Calculated properties

Q: What does DFT (r2SCAN) give for PdAsS (space group Pca21, #29)?
A: The heat of formation is -0.40 eV atom⁻¹.

Q: What does DFT (r2SCAN) give for BeSrRb2I6 (space group Pnma, #62)?
A: The heat of formation is -1.46 eV atom⁻¹.

Task: estimate the DFT (r2SCAN) result for Tl2Se (space group R-3m).
Answer: heat of formation -0.44 eV atom⁻¹
In experiments on Tl2Se (phase not stated), the formation enthalpy is -94.1 kJ/mol (298.15 K).

Task: estimate the DFT (r2SCAN) result for HfLuRbO4 (space group P2/m, #10).
Answer: heat of formation -3.31 eV atom⁻¹

Q: What does DFT (r2SCAN) give for Pb3NiLu5 (space group P63/mcm, #193)?
A: The heat of formation is -0.55 eV atom⁻¹.

Q: What does r2SCAN+rVV10 give for CuSrSeF (space group P4/nmm, #129)?
A: The heat of formation is -2.28 eV atom⁻¹.

Task: estimate the r2SCAN+rVV10 result for AuK3Se2 (space group R-3c, #167).
Answer: heat of formation -1.09 eV atom⁻¹

Task: estimate the DFT (r2SCAN) result for La2NBrCl2 (space group C2/m, #12).
Answer: heat of formation -2.45 eV atom⁻¹

Task: estimate the r2SCAN+rVV10 result for LuTe2 (space group P4/nmm, #129).
Answer: heat of formation -1.18 eV atom⁻¹

Task: estimate the DFT (r2SCAN) result for Ba2LiGe3 (space group P6/mmm, #191).
Answer: heat of formation -0.64 eV atom⁻¹

Q: What does DFT (r2SCAN) give for ZrSc2N (space group P63/mmc, #194)?
A: The heat of formation is -1.02 eV atom⁻¹.

Task: estimate the r2SCAN+rVV10 result for CuTiSi (space group Pnma, #62).
Answer: heat of formation -0.58 eV atom⁻¹